Computed values

Formula; Symmetry; Case; Functional; Remark; Result
Ta2Nb3N5; P-6m2; -; SevenNet-l3i5 (machine-learned potential); -; cell volume per atom 11.0 Å3/atom
BiSbSeTe2; R3m; -; PBE+D3; -; C44 14.41 GPa
VSn2S3Se3; P3m1; -; PBE+D3(BJ); -; "density of electronic states g(E) within roughly 0.2 eV on either side of the Fermi level 0.245 states/eV per atom; spin polarization ratio near the Fermi energy 74.61 %; maximum atom-resolved spin moment 1.197 μB"
Pb7S5Te2; C2/m; +1.5% uniaxial strain along [010]; PBEsol; -; "elastic strain energy 1.133 meV/atom; axial stress under uniaxial loading (tensile positive) 0.870 GPa"
TaW2MoS8; P-6m2; -; GFN1-xTB (tight binding); -; "density of electronic states g(E) within roughly 0.4 eV on either side of the Fermi level 0.236 states/eV per atom; G_VRH 28.82 GPa; aggregate Young's modulus Y (VRH) 74.60 GPa; C11 176.6 GPa; C12 43.56 GPa; C13 13.81 GPa"
SnGe; P63mc; +1.6% uniaxial strain along [11-20]; PBE; without LO-TO splitting; highest optical phonon frequency at Γ 220 cm^-1
CsPbI2Br; P4/mmm; -; B3PW91; -; calculated energy band gap 2.06 eV
Pb3Hg2Te5; C2/m; +2.4% biaxial strain parallel to (100), zero out-of-plane strain; PBEsol; -; "mean distance to the closest neighbouring atom 3.135 Å; shortest center-to-vertex distance in the Pb coordination polyhedron 3.193 Å; first-shell Pb bond distance (max.) 3.245 Å"
α-quartz SiO2; P3221; -; non-SCC DFTB (tight binding); -; E − E(Fddd) -14.41 meV/atom
In3AuSn; Cm; -2% [010] uniaxial strain; PBE; -; calculated energy band gap 0.00 eV
Th2N2Te; I4/mmm; -; r2SCAN; -; mh* (harmonic average over directions) 0.380 m_e
ScOBiS2; P4/nmm; -; HSE06; doubtful: the k-points may have missed a band edge, or a crossing of bands; calculated min. direct gap 1.182 eV
TiRh; Pm-3m; fixed FeRh cell; optB88-vdW; without LO-TO splitting; highest optical phonon frequency at Γ 230 cm^-1
GaSb11; Cm; -; PBEsol; -; ΔHf 0.03 eV per atom
Al2ZrO5; Cmcm; +3% biaxial strain in the (001) plane, other dimensions held; PET-OMat-S (machine-learned potential); -; "elastic strain energy 24.36 meV/atom; average in-plane stress (tensile positive) 10.59 GPa"
LiAlTi2O6; Pmm2; -; HSE06; -; calculated energy band gap 4.64 eV
GaBP2; P-4m2; -; optB88-vdW; -; ΔHf -0.22 eV per atom
Zr3Si3N8; R3; +1.6% uniaxial strain along [0001]; PBE; -; "lattice parameter along the a axis 9.255 Å; cell parameter along the c axis 6.855 Å; mass density 4.605 g/cm3; mean distance to the closest neighbouring atom 1.818 Å; shortest center-to-vertex distance in the N coordination polyhedron 1.715 Å; first-shell N bond distance (max.) 1.984 Å"
Al3As2Sb; Imm2; -; PBE; -; "mass density 3.807 g/cm3; mean distance to the closest neighbouring atom 2.515 Å; lattice parameter along the a axis 4.173 Å; unit cell dimension b 12.51 Å; cell parameter along the c axis 5.892 Å; ⟨dNN⟩ (Al site, 4-fold coordination) 2.556 Å"
AgFeAsCl; R3m; -; PBEsol; not the ground state; cell volume per atom 16.8 Å3/atom
Sc2TaNbO8; P2; -2.4% [100] uniaxial strain; PBEsol; -; calculated min. direct gap 3.667 eV
MoReS4; -; ultrathin sheet; PBEsol; -; density of electronic states g(E) within roughly 0.2 eV on either side of the Fermi level 0.504 states/eV per atom
Co2GeSi; P21; -1.5% uniaxial strain along [001]; revPBE; -; density of electronic states g(E) within roughly 0.4 eV on either side of the Fermi level 0.433 states/eV per atom
Y3FeO6; Cmc21; -; PBE+U; -; "lattice parameter along the a axis 8.895 Å; unit cell dimension b 11.16 Å; cell parameter along the c axis 5.470 Å"